Simulation summary

Q: What does transition-state theory on r²SCAN+rVV10 give for the reaction [C2HN3]H* + RuO4 → [C2HN3]ORuO2(OH)* at a full inhibitor layer of 1,2,4-triazole (bound by triazole + OH* → C2H2N3* + H2O; 3.4 per nm²) on amorphous SiO2 with 4.1 OH per 100 Å² of surface (1.45 nm² periodic slab, gas held at 10 Pa) (remark: not checked against measurements; one patch of a glass that a learned potential made; the slab has a lower form; with estimated vibrations)?
A: The Arrhenius activation energy of the reaction from the adsorbed state (250 °C) is 1.09 eV, the log10 of the prefactor of the reaction from the adsorbed state in s⁻¹ (250 °C) is 11.7, the log10 of the rate constant of the reaction from the adsorbed state in s⁻¹ (250 °C) is 1.2, the log10 of the reverse rate constant in s⁻¹ (250 °C) is -8.7 and the log10 of the reaction probability per collision (250 °C) is -10.1.